## ZnCN2 (space group R-3m)
DFT-PBEsol results
wavenumber of the lowest-lying optical phonon at the Brillouin zone centre (negative if imaginary): 178.0 1/cm
mean electronic dielectric constant ε∞: 5.012
directionally averaged long-wavelength refractive index: 2.239
double refraction (ne − no): 0.869